Computed values

Crystal, Symmetry, Case, Method, Result
LaTaN2O, Fmm2, "P_N defect (6-fold site), sublattice concentration 1/16", r2SCAN, lattice constant a 7.916 Å; lattice constant b 8.382 Å; lattice constant c 8.228 Å; mean distance from the doped site to its 2 nearest neighbours 2.347 Å; change in volume per atom 3.178 %
D022 VAl3, -, "Mn_Al defect (site 1 of 2), Mn doping level: 3.7%", r2SCAN, lattice constant a 3.753 Å; lattice constant c 8.223 Å; mean distance from the doped site to its 12 nearest neighbours 2.732 Å; change in volume per atom 0.229 %
Y8C3Se4O, R-3m, -, r2SCAN, lattice constant a 7.481 Å; lattice constant c 19.54 Å
Ir3Zn2, R-3m, "Ga_Zn defect, sublattice concentration 1/14", r2SCAN, lattice constant a 2.750 Å; lattice constant c 31.89 Å; mean distance from the doped site to its 12 nearest neighbours 2.699 Å; change in volume per atom 0.126 %
BaIn3Bi2, C2/m, -, r2SCAN, lattice constant a 17.14 Å; lattice constant b 5.735 Å; lattice constant c 9.785 Å; density 7.452 g/cm³; mean distance to the nearest neighbour 3.155 Å; β of the conventional cell 123.5 °
Co2Pt2Ni3, Cm, -, PBEsol, lattice constant a 4.510 Å; lattice constant b 2.600 Å; lattice constant c 14.47 Å; density 13.46 g/cm³; mean distance to the nearest neighbour 2.503 Å; mean distance from Ni to its 12 nearest neighbours 2.569 Å
TaV4Ga3, Immm, -, r2SCAN, lattice constant a 3.420 Å; lattice constant b 4.136 Å; lattice constant c 16.18 Å; density 8.614 g/cm³; mean distance to the nearest neighbour 2.589 Å; shortest distance between two atoms 2.518 Å
MgTl2CoF6, Fm-3m, "Hg_Tl defect, sublattice concentration 1/6", PBEsol, lattice constant a 8.165 Å; mean distance from the doped site to its 12 nearest neighbours 2.923 Å; change in volume per atom -0.445 %
A15 Nb3Ge, Pm-3n, "Ta substituting for Ge, 1 in 8", r2SCAN, lattice constant a 5.160 Å; mean distance from the doped site to its 12 nearest neighbours 2.910 Å; change in volume per atom 0.765 %
Al2B2Sb3As, Cm, -, r2SCAN+rVV10, lattice constant a 6.765 Å; lattice constant b 3.909 Å; lattice constant c 13.31 Å; density 4.866 g/cm³; mean distance to the nearest neighbour 2.318 Å; mean distance from Al to its 4 nearest neighbours 2.533 Å
Pb8Sn8Se4SbTe11, R3m, -, r2SCAN, lattice constant a 8.951 Å; lattice constant c 44.13 Å
beta-Cr2N, P-31m, "W substituting for Cr, 1 in 18", r2SCAN, lattice constant a 4.761 Å; lattice constant c 4.416 Å; mean distance from the doped site to its 3 nearest neighbours 2.024 Å; change in volume per atom 1.826 %